DFT results

HfZr3S2Se6 (Pm), neutral Se vacancy (site 1 of 6), 24-atom cell by PBE+D3(BJ) (remark: doubtful: the moment doesn't fit the electron count, so bands are partly filled on this k-mesh) => net spin moment of the cell 1.621 μB, largest spin moment on one atom 0.265 μB
InAlS₃ (R32, no. 155), point defect Ge_Al, 1 of 6 replaced by RPBE (remark: doubtful) => calculated widest gap near the Fermi level 0.538 eV